According to r2SCAN-D4//ωB97X-D3(BJ), the gas-phase adduct of RhCl(PF3) with SiH2Cl2 preceding oxidative addition to form Rh(SiH2Cl)Cl2(PF3) (triplet spin state) (remark: not checked against measurements) has a H_rel (298 K, separated reactants as zero) of -93.8 kJ/mol.
According to r2SCAN-D4//ωB97X-D3(BJ), the gas-phase adduct of MoBr4 with SiH4 preceding oxidative addition to form MoH(SiH3)Br4 (triplet spin state) (remark: not checked against measurements) has a H_rel (298 K, separated reactants as zero) of -1.3 kJ/mol.